Simulation summary

Q: What does transition-state theory on r2SCAN+rVV10 give for the reaction O-H* + Ta(NtBu)(NMe2)3 → O-Ta(NtBu)(NMe2)2* + HNMe2 (Ta(NtBu)(NMe2)3 = (tert-butylimido)tris(dimethylamido)tantalum) on amorphous SiO2 with 4.1 OH per nm² (1.45 nm² cell, gas at 10 Pa) (remark: not checked against measurements; one patch of a glass that a learned potential made; the slab has a lower form)?
A: The EA (Arrhenius) for volatile product desorption at 250 °C is 0.66 eV, the log10(ν_des / s⁻¹) of the gaseous product at 250 °C is 18.3 and the log10 k_des (k_des in s⁻¹) for the gaseous product at 250 °C is 11.9.

Task: estimate the ωB97M-V//ωB97X-D3(BJ) result for the gas-phase reaction CCl3Br⁻ → CCl2Br⁻ + Cl (remark: not checked against measurements).
Answer: fragmentation energy at 0 K 2.23 eV

Q: What does DFT (r2SCAN) give for interstitial H in amorphous In-Ga-Zn oxide (In:Ga:Zn = 5:1:3) (charge -1, as a hydroxyl whose O is bonded to In at 2.20 Å, In at 2.29 Å, with the next O 1.88 Å from H) (remark: a learned potential made the glass; this method's wavenumbers just missed their lab check)?
A: The O-H stretching frequency in the harmonic approximation is 3393 cm⁻¹, the interatomic distance of the O–H bond is 0.982 angstrom and the Bader charge of H is 0.57 e.

Task: estimate the rev-vdW-DF2 on r2SCAN+rVV10 geometries result for the reaction Si-CH3 + NH3 → Si-NH2 + CH4 of one molecule with one Si-CH3 bond in organosilicate glass (SiCOH) with one methyl group to each Si (modelled as Si22C22O33H66) (mean over 2 typical bonds) (remark: barely checked against measurements; the glass is a bond-switching model; probably about 0.2 eV too low, to judge by coupled cluster on molecules; the molecule may have easier ways to react).
Answer: energy of the transition state with respect to the separated reactants (free molecule and glass) 2.26 eV

Q: What does DFT (PBEsol) give for w-ZnO:Mg with Mg at 33.3% of cation sites ((0001) film, εxx = εyy = +3%, single SQS cell (Zn32Mg16O48)) (remark: not checked against measurements)?
A: The thickness-mode electromechanical coupling coefficient kt² is 29.0 %.

Task: estimate the hybrid DFT (HSE06) result for amorphous indium-gallium-zinc oxide with a cation ratio of In:Ga:Zn = 4:2:3 (remark: a learned potential made the glass; not checked against measurements).
Answer: mean m*e (electron effective mass) 0.248 m0

Task: estimate the RPBE//rev-vdW-DF2 result for the reaction NiCl* + H* → Ni* + HCl* on Ni-terminated δ-Ni2Si(100) (axes b < a < c) (remark: the saddle is mainly another motion than the bond's breaking).
Answer: E_act vs. separately adsorbed reactants 1.10 eV

Q: What does one-shot HSE06 on r2SCAN+rVV10 orbitals and geometries give for a free-standing (110) film of 3 cation layers cut from rutile (P42/mnm) SnO2 (bare) (remark: this method missed its lab check; the k-mesh can miss a band edge)?
A: The ionization energy from the bulk VBM averaged over both surfaces is 9.06 eV.

Q: What does ωB97M-V//ωB97X-D3(BJ) give for the gas-phase reaction HfF3Cl⁻ → HfF2Cl⁻ + F (remark: not checked against measurements)?
A: The fragmentation energy at 0 K is 6.24 eV.

Q: What does transition-state theory on optB88-vdW//r2SCAN+rVV10 give for the reaction Ru(tmm)(CO)3 → Ru(tmm)(CO)2* + CO (Ru(tmm)(CO)3 = tricarbonyl(trimethylenemethane)ruthenium) at a full inhibitor layer of butanethiol (bound by BuSH + OH* → C4H9S* + H2O; 2.7 per nm²) on a-TiO2 slab with 4.1 surface OH per nm² (1.46 nm² periodic slab, gas held at 10 Pa) (remark: not checked against measurements; one patch of a glass that a learned potential made; with estimated vibrations)?
A: The decadic logarithm of the rate coefficient in s⁻¹ for reaction out of the adsorbed state at 250 °C is -6.5.

Q: What does transition-state theory on rev-vdW-DF2//r2SCAN+rVV10 give for the reaction O-H* + Hf(NMe2)4 → O-Hf(NMe2)3* + HNMe2 (Hf(NMe2)4 = tetrakis(dimethylamido)hafnium) at a full inhibitor layer of iodoethane (bound by EtI → C2H5* + I*; 1.7 per nm²) on a-HfO2 slab with 6.7 surface OH per nm² (1.19 nm² periodic slab, gas held at 10 Pa) (remark: not checked against measurements; one patch of a glass that a learned potential made; other bonds change too; with estimated vibrations)?
A: The log10 of the reverse rate constant in s⁻¹ at 250 °C is 9.5, the EA (Arrhenius) for volatile product desorption at 250 °C is 0.72 eV, the log10 k_des (k_des in s⁻¹) for the gaseous product at 250 °C is 12.3 and the log10 γ (γ = reaction probability per collision) at 250 °C is 0.0.

Q: What does r2SCAN+rVV10 give for a surface Ru atom (bonded to 9 Ru, and to Cl of the adsorbate; level with the adsorbate-free surface's top heavy atom; one of 3 alike) beside reacted SiMe3Cl (split into C3H9Si (on Ru) and Cl (on Ru)) on bare Ru(0001) (coverage 0.99 per nm²) (remark: other products may be lower)?
A: The shortest Ru–Ru bond length is 2.57 angstrom, the Ru-Ru bond length (max) is 2.76 angstrom and the bond length between surface Ru and adsorbate Cl is 2.49 angstrom.

Q: What does r2SCAN+rVV10 give for one Ar atom in amorphous SiO_x (x = 1.75) in a supercell of composition Si40O70 (transition state at a single cell's bottleneck: centre to nearest atom of the empty glass 2.44 Å, ring composition 7 Si and 6 O, shortest guest–glass separation Ar···O 2.71 Å) (remark: the glass is a bond-switching model)?
A: The maximum guest harmonic frequency in the frozen-host approximation is 230 cm⁻¹ and the 2nd highest harmonic eigenfrequency of the guest with the glass immobilised is 160 cm⁻¹.

Q: What does HSE06 on r2SCAN+rVV10 geometries give for h-BN-like GaN with 33.3% In substitution on the cation sublattice, layers constrained to be planar (wz (0001) in-plane lattice, ε∥ = 0%, 1 SQS, Ga32In16N48) (remark: not checked against measurements)?
A: The valence band maximum relative to that of the wurtzite film, aligned at the anions is -0.12 eV and the bottom of the conduction band relative to that in the wurtzite film after aligning at the anion sites is 0.17 eV.

Task: estimate the r2SCAN-D4/SMD//B3LYP-D4 with no outer waters result for the binding of the HO2⁻ anion to [Mn(H2O)6]²⁺ yielding [Mn(HO2)(H2O)5]⁺ + H2O in water (ligand, in any protonation state: peroxide) (remark: the same calculation in ωB97M-V/SMD missed its lab check; the method's mean absolute error on like measurements is 8.8 log units).
Answer: log10 of the complex formation constant at 25 °C 10.8

Task: estimate the ωB97X-D3(BJ) result for gaseous GaMe(OiPr)⁻ (singlet, anion of: isopropoxo(methyl)gallium).
Answer: gallium–carbon distance (centre to ligand) 2.076 angstrom, Ga-O internuclear distance 1.922 angstrom and C–Ga–O angle 93 degrees